{"compound": "4H-SiC", "space_group": "P63mc", "system": "B on Si's site next to Mg on Si's site, 4H polytype, charge +1, spin 1, on the quasi-cubic site of Si and the quasi-cubic site of Si, about C1 symmetry", "method": "HSE06", "net spin on all the B atoms [electrons]": 0.00, "net spin on all the C atoms [electrons]": 1.84, "net spin on all the Mg atoms [electrons]": 0.09, "net spin on all the Si atoms [electrons]": 0.07}
{"compound": "h-BN", "space_group": "P63/mmc, no. 194", "system": "nearest-neighbor Be_B–C_B pair, at the measured lattice, charge -1, spin 1/2, about Cs symmetry", "method": "HSE06", "net spin on all the B atoms [electrons]": 0.35, "net spin on all the Be atoms [electrons]": 0.01, "net spin on all the C atoms [electrons]": 0.51, "net spin on all the N atoms [electrons]": 0.13}